Q: What does RPBE//rev-vdW-DF2 give for dissociation of adsorbed cyclo[C(CH2CH3)(O)CHCHCHCH] into cyclo[C(CH2CH3)(O)CHCCHCH]* and H* on Ir(100) (remark: not checked against measurements)?
A: The reaction energy (each species adsorbed separately) is 0.40 eV.